compound & space group & system & theory & calculated energy gap [eV] \\
\hline
Ga2In2PSb3 & P3m1 & ε_biax = -1.6% in the (0001) plane & r2SCAN & 0.00 \\
Mn2CaO5 & Pmmn & uniaxially strained by +3% along [001] & M06-SX & 2.23 \\